DFT results

## In4PAs2Sb in Amm2
DFT (PBE) results
volume: 30.5 Å³ per atom

## HgMnPb2O4 in P4/mmm, under 5 GPa
HSE06 hybrid DFT results
calculated band gap: 0.55 eV